Computed values

Be1 Cu2 Pb1 Se4 (space group I4̄2m)
functional: LDA
remark: doubtful: it includes the strain energy of another functional's geometry
ΔHf: -0.3 eV per atom